We ran PBEsol on SmAgO3 (No. 221) and found that its near-Fermi-level density of states (DOS, window half-width ≈ 0.2 eV) is 1.706 states/eV per atom, its spin polarization around the Fermi energy is 91.29 % and its maximum site-projected spin moment is 5.253 μ_B.
When CaPt2GaPb (P4/nmm) (-1.6% biaxial strain in the (001) plane) is calculated with optB88-vdW, the near-Fermi-level density of states (DOS, window half-width ≈ 0.2 eV) is 0.474 states/eV per atom.
We ran PBEsol on TaPt2Al5 (No. 139) (in the TaNi2Al5 lattice) and found that its near-Fermi-level density of states (DOS, window half-width ≈ 0.2 eV) is 0.383 states/eV per atom, its Voigt–Reuss–Hill shear modulus is 93.09 GPa, its Hill-averaged Young's modulus is 246.9 GPa, its elastic modulus C11 is 329.6 GPa, its elastic modulus C12 is 153.3 GPa and its elastic modulus C13 is 213.7 GPa.
When Ag2O (R-3m) (+3.6% biaxial strain in the (0001) plane, other dimensions held) is calculated with r2SCAN+rVV10, the near-Fermi-level density of states (DOS, window half-width ≈ 0.2 eV) is 0.668 states/eV per atom.
We ran PBEsol on La2BiAs (No. 123) (pressurized to 1 GPa) and found that its near-Fermi-level density of states (DOS, window half-width ≈ 0.2 eV) is 0.120 states/eV per atom.
We ran vdW-DF-cx on Co2Ag3Al3 (No. 123) (pressurized to 2.5 GPa) and found that its near-Fermi-level density of states (DOS, window half-width ≈ 0.2 eV) is 0.501 states/eV per atom, its spin polarization around the Fermi energy is 6.48 % and its maximum site-projected spin moment is 0.360 μ_B.
We ran MS1 on Rh6Pt (No. 12) and found that its near-Fermi-level density of states (DOS, window half-width ≈ 0.2 eV) is 1.217 states/eV per atom.
We ran OFR2 on Cu4Ag3Sn3 (P3m1) (remark: doubtful) and found that its near-Fermi-level density of states (DOS, window half-width ≈ 0.2 eV) is 0.369 states/eV per atom.
We ran r2SCAN+SOC on CrMoRu6 (No. 187) (+3% uniaxial deformation along [11-20]) and found that its near-Fermi-level density of states (DOS, window half-width ≈ 0.2 eV) is 1.058 states/eV per atom.
We ran r2SCAN on IrAl8 (No. 139) and found that its near-Fermi-level density of states (DOS, window half-width ≈ 0.2 eV) is 0.417 states/eV per atom.
When Mg3La3RuPd2 (No. 189) is calculated with WC, the near-Fermi-level density of states (DOS, window half-width ≈ 0.2 eV) is 0.704 states/eV per atom.
We ran mTASK on Zr2GeC MAX phase and found that its near-Fermi-level density of states (DOS, window half-width ≈ 0.2 eV) is 0.334 states/eV per atom.